formula	theory	stable defect charge q (E_F = midgap) [e]
Au_S in free-standing monolayer 2H-MoS₂	rev-vdW-DF2	0.00